PET-OMat-S (machine-learned potential) gives the Ni-W-Nb-Mo compound NiWNb2Mo4 [P4/mmm, No. 123] (1/1 superlattice) a volume of 15.9 Å³/atom. MACE-MPA-0 (machine-learned potential) predicts that antiperovskite Li3OCl has a volume of 12.0 Å³/atom. LDA predicts that palladium chloride (PdCl2) [R-3m, No. 166] has a formation energy of -0.45 eV/atom. As measured, PdCl2 (phase not stated) has a formation enthalpy of -41 kcal/mol (298 K). HSEsol gives an isolated sheet of tin sulfide (SnS2) (bilayer, parallel stacking, S over S) an electron affinity of 5.11 eV.